First-principles data

ZrPtGe [F-43m] (temperature: 300) was studied in Boltzmann equation in PET-MAD (on a structure that the potential relaxed and DFT didn't), where its mean free path above which phonons carry half of the heat at room temperature (Boltzmann transport, machine-learned potential) equals 86.5 nm.
Within Boltzmann equation in PET-MAD (on a structure that the potential relaxed and DFT didn't), Bi₂Sb₂Si₂Se₃ [P3̄m1, #164] (temperature: 300) is found to have a mean free path above which phonons carry half of the heat at room temperature (Boltzmann transport, machine-learned potential) of 59.5 nm.